First-principles data

MoO₂Br₂* → MoOBr₂* + O* on Mo(110) precovered with 10.7 Si/nm², 1.12 nm² cell by harmonic transition-state theory on rev-vdW-DF2 (remark: this method missed its lab check on clean surfaces' barriers; an adsorbed state may be short-lived; may be too fast, as any rise to the separated fragments isn't counted) => log10 of the forward rate coefficient in s⁻¹ at 200 °C 5.7, log10 of the forward rate coefficient in s⁻¹ at 300 °C 6.9, log10 of the forward rate coefficient in s⁻¹ at 400 °C 7.8
reaction Rh(acac)(cod)* + O* → Rh(acac)* + cyclo[CH(O)CH2CH2CHCHCH2CH2CH]* on Rh(111) precovered with 5.1 O per nm², 1.57 nm² cell, acac: acetylacetonate, cod: 1,5-cyclooctadiene by harmonic transition-state theory on r²SCAN+rVV10//rev-vdW-DF2 (remark: the same calculation in rev-vdW-DF2 missed its lab check on clean surfaces' barriers; the barrier may be far too high, as the path may not begin at the reactant's lowest pose; the path may rise further; only an estimate, as no saddle converged; the slab's lower magnetic state isn't used; may be too fast, as any rise to the separated fragments isn't counted) => log10(k_f/s⁻¹) at 200 °C, per site at unit coverages -21.1, log10(k_f/s⁻¹) at 300 °C, per site at unit coverages -15.1, log10(k_f/s⁻¹) at 400 °C, per site at unit coverages -11.0
conversion of adsorbed Ir(acac)(CO)₂ into Ir(CH₃C(O)CC(CH₃)O)(CO)₂* and H* on Ir(111) pre-covered with 5.0 C₂H₅ species nm⁻², 1.61 nm² cell, acac: acetylacetonate by harmonic transition-state theory on r²SCAN+rVV10//rev-vdW-DF2 (remark: the same calculation in rev-vdW-DF2 missed its lab check on clean surfaces' barriers; the barrier may be too low, as DFT didn't follow the whole path; DFT didn't follow the whole path; may be too fast, as any rise to the separated fragments isn't counted) => log10 of the forward rate coefficient in s⁻¹ at 200 °C -6.3, log10 of the forward rate coefficient in s⁻¹ at 300 °C -2.7, log10 of the forward rate coefficient in s⁻¹ at 400 °C -0.1, log10 γ (reaction probability per gas-phase collision with the surface, no blocking by the layer, 300 °C) -4.9
reaction Ru(hfac)2(CO)2* → Ru(hfac)(CO)2* + hfac* on Ru(0001) precovered with 5.0 H per nm², 1.59 nm² cell, hfac: hexafluoroacetylacetonate by harmonic transition-state theory on RPBE//rev-vdW-DF2 (remark: the search may have missed a lower arrangement of the layer; DFT didn't follow the whole path; may be too fast, as any rise to the separated fragments isn't counted; the reactant is unbound in this method, so this means little) => log10 of the forward rate coefficient in s⁻¹ at 200 °C 13.0, log10 of the forward rate coefficient in s⁻¹ at 300 °C 13.1, log10 of the forward rate coefficient in s⁻¹ at 400 °C 13.1
loss of the acetylacetonate ligand from Al(acac)I2* giving AlI₂* + acac* on Al-terminated NiAl(100), acac: acetylacetonate by harmonic transition-state theory on optB88-vdW//rev-vdW-DF2 (remark: the same calculation in rev-vdW-DF2 missed its lab check on barriers; a lower path, on which other bonds change too, may exist; only an estimate, as no saddle converged) => log10 of the forward rate coefficient in s⁻¹ at 200 °C 5.0, log10 of the forward rate coefficient in s⁻¹ at 300 °C 6.5, log10 of the forward rate coefficient in s⁻¹ at 400 °C 7.5, log10 of the reaction probability per incident gas molecule at 300 °C 0.0